* Sr3Pd4Si2 [C2/m]: r2SCAN bulk elastic modulus 59 GPa
* MnNi9Sn2 [P4/mmm]: r2SCAN bulk elastic modulus 183 GPa